First-principles data

PET-MAD-S 1.6 (machine-learned potential) predicts that Fr2TaOCl5 (space group I4mm) has a lowest optical phonon at the zone centre (negative if imaginary) of 14.05 cm⁻¹.

DFT (r2SCAN) predicts that a (10-10)-oriented trigonal RuCoCu surface (space group #164) (thickness t = 8.9 Å) (remark: doubtful: it includes the strain energy of another functional's geometry) has a surface energy of 2.3 J/m².

PET-OMat-S (machine-learned potential) gives a (11-20)-oriented rhombohedral LuScO2 surface (space group #166) (thickness t = 3.5 Å) a surface energy of 0.9 J/m².

hybrid DFT (HSE06) predicts that a (10-10)-oriented hexagonal Mg3PtGa3Ge2 surface (space group #189) (thickness t = 17.5 Å) has a work function of 3.9 eV.

OFR2 predicts that the Ni_W defect in tetragonal tungsten trioxide (space group #130) (25% Ni substitution) has a calculated gap between filled and empty levels of 0.000 eV.

PET-OMAD-S (machine-learned potential) gives hexagonal YPdSn (space group #189) a bulk modulus of 99 GPa.

SevenNet-0 (machine-learned potential) predicts that Cs2K2ZnBi2 (space group R-3m) has a volume of 53 Å³ per atom.

DD-PBE0 gives a neutral Ba interstitial in BaSrAl4O8 (space group P-31m) (42-atom cell) a calculated widest gap near the Fermi level of 6.210 eV and a calculated gap between filled and empty levels of 1.608 eV.